Calculated properties

Formula; Symmetry; System; Theory; Remark; Result; observed
MgCd3S3Se; #47; (100) biaxial strain, ε∥ = +1.5%, ε⊥ = 0; optB88-vdW; -; "density of states within about 0.2 eV of the Fermi level 0.096 states/eV per atom; energy relative to the unstrained cell 4.666 meV/atom; mean in-plane stress, positive in tension 2.298 GPa"; -
Hf4Si2AsS; P-6m2; -; MS-PBEl; -; density of states within about 0.2 eV of the Fermi level 0.331 states/eV per atom; -
MnAl; #221; -0.75% [111] uniaxial strain; r²SCAN; -; "density of states within about 0.2 eV of the Fermi level 0.512 states/eV per atom; mean Fermi velocity 5.645 10⁵ m/s; spin polarisation near the Fermi level -35.03 %; largest spin moment on one atom 3.172 μB"; unstrained MnAl (τ, P4/mmm): ordered moment = 1.94 μB (for Mn)
Pd7PbP2; #139; under biaxial strain of +2.4% in the (001) plane; rSCAN; doubtful; density of states within about 0.2 eV of the Fermi level 0.486 states/eV per atom; -
Co7Al; #225; (001) biaxial strain, ε∥ = +2.25%, ε⊥ = 0; r²SCAN; -; "density of states within about 0.2 eV of the Fermi level 0.655 states/eV per atom; spin polarisation near the Fermi level -61.41 %; largest spin moment on one atom 1.929 μB"; -
TiCoPtAl; Pmma; +1.5% uniaxial strain along [010]; HSE06; -; density of states within about 0.2 eV of the Fermi level 0.288 states/eV per atom; -
Sc2PdCu; P4/mmm; -; rSCAN; -; "density of states within about 0.2 eV of the Fermi level 0.637 states/eV per atom; mean Fermi velocity 5.491 10⁵ m/s"; -
Sc2Te2Se; #71; -; LDA; -; density of states within about 0.2 eV of the Fermi level 0.069 states/eV per atom; -
NbCo3; #139; at 4.5 gigapascals; PBEsol; -; "density of states within about 0.2 eV of the Fermi level 1.124 states/eV per atom; mean Fermi velocity 2.412 10⁵ m/s; spin polarisation near the Fermi level -20.02 %; largest spin moment on one atom 0.819 μB; magnetocrystalline anisotropy (positive for an easy axis) 0.035 meV/atom; magnetocrystalline anisotropy per volume (positive for an easy axis) 0.490 MJ/m³"; -
LaZn4Ga2; Cmmm; at 5 GPa; HSE06; -; density of states within about 0.2 eV of the Fermi level 0.262 states/eV per atom; -
CoIn6; #123; -1% [100] uniaxial strain; PBEsol; -; "density of states within about 0.2 eV of the Fermi level 0.635 states/eV per atom; energy relative to the unstrained cell 0.650 meV/atom; uniaxial stress, positive in tension -0.813 GPa"; -
Fe5Cu3; #166; -; PBEsol; -; "density of states within about 0.2 eV of the Fermi level 0.988 states/eV per atom; largest spin moment on one atom 2.480 μB; magnetocrystalline anisotropy (positive for an easy axis) 0.246 meV/atom; magnetocrystalline anisotropy per volume (positive for an easy axis) 3.522 MJ/m³; orbital moment of the most magnetic element 0.065 μB"; -
TiTeSe2; #6; -; r²SCAN+rVV10; doubtful: the average over energy may be far from the value at the Fermi level itself, and can even change the other way; density of states within about 0.2 eV of the Fermi level 0.167 states/eV per atom; -
RuBi2; #12; -; PBEsol; -; "density of states within about 0.2 eV of the Fermi level 0.643 states/eV per atom; shear modulus (Hill average) 14.11 GPa; Young's modulus (Hill average) 38.87 GPa; Poisson's ratio (Hill average) 0.378; longitudinal speed of sound in a polycrystal 2.482 km/s; transverse speed of sound in a polycrystal 1.101 km/s"; -
Y6Sc2CN; P4/mmm; on the lattice of Y6Ga2CN; r²SCAN; -; density of states within about 0.2 eV of the Fermi level 1.241 states/eV per atom; -
PdCo2Sn4; #12; under biaxial strain of -0.8% in the (100) plane; r²SCAN; -; "density of states within about 0.2 eV of the Fermi level 0.580 states/eV per atom; energy relative to the unstrained cell 1.464 meV/atom; mean in-plane stress, positive in tension -1.677 GPa"; -
LaCoPtSi2; #129; ferromagnetic (100) planes stacked antiferromagnetically; LDA; -; "density of states within about 0.2 eV of the Fermi level 0.615 states/eV per atom; spin polarisation near the Fermi level 10.89 %; largest spin moment on one atom 0.416 μB; energy relative to the ferromagnetic start 0.00 meV per Co atom"; -
AgTi4; #166; keeping the AgAl4 lattice; HSEsol; -; density of states within about 0.2 eV of the Fermi level 0.774 states/eV per atom; -
Mo3Te2S2; #12; -; LDA; -; density of states within about 0.2 eV of the Fermi level 0.685 states/eV per atom; -
Eu2MgZnAl6; #21; -; PBEsol; -; "density of states within about 0.2 eV of the Fermi level 0.886 states/eV per atom; spin polarisation near the Fermi level 71.16 %; largest spin moment on one atom 6.792 μB"; -
Cu4AgAl5; #123; +2.4% strain along [110], no Poisson relaxation; r²SCAN; -; density of states within about 0.2 eV of the Fermi level 0.291 states/eV per atom; -
Sc4C2SbAs; P-6m2; +1% biaxial strain in the (11-20) plane; r²SCAN; -; "density of states within about 0.2 eV of the Fermi level 0.262 states/eV per atom; energy relative to the unstrained cell 1.484 meV/atom; mean in-plane stress, positive in tension 1.700 GPa"; -
Sr2Pd4As3Pb; #115; -; SOGGA; -; density of states within about 0.2 eV of the Fermi level 0.557 states/eV per atom; -
SrYMg4Co2; Amm2; on the lattice of SrYMg4Pt2; mBEEF; -; "density of states within about 0.2 eV of the Fermi level 0.613 states/eV per atom; spin polarisation near the Fermi level -11.36 %; largest spin moment on one atom 1.797 μB"; -
rhombohedral LaCuO3; -; under biaxial strain of +1% in the (0001) plane; AM05; -; density of states within about 0.2 eV of the Fermi level 0.289 states/eV per atom; -
TiMnCo6; #123; under biaxial strain of +1.5% in the (001) plane; LDA; -; "density of states within about 0.2 eV of the Fermi level 1.232 states/eV per atom; largest spin moment on one atom 1.397 μB; spin polarisation near the Fermi level 23.55 %"; -
Au5Sn; R32; +1.5% biaxial strain in the (0001) plane; HSE06; doubtful: the k-mesh, or the interpolation on it, may be too coarse; "density of states within about 0.2 eV of the Fermi level 0.250 states/eV per atom; energy relative to the unstrained cell 3.649 meV/atom"; -
Pd7Ge; Fm-3m; -; WC; -; density of states within about 0.2 eV of the Fermi level 1.327 states/eV per atom; -
TiPt3Al5; #44; +3% [100] uniaxial strain; WC; -; density of states within about 0.2 eV of the Fermi level 0.575 states/eV per atom; -
Ba3Ga4Pb2; C2/m; -; v2-sregTM; -; density of states within about 0.2 eV of the Fermi level 0.430 states/eV per atom; -
Fe3Pt2Pd3; #115; -; r²SCAN; -; "density of states within about 0.2 eV of the Fermi level 0.675 states/eV per atom; spin polarisation near the Fermi level -55.08 %; largest spin moment on one atom 3.278 μB"; -
W; Pm-3n; -1.5% uniaxial strain along [110]; HSE06; doubtful; density of states within about 0.2 eV of the Fermi level 0.166 states/eV per atom; -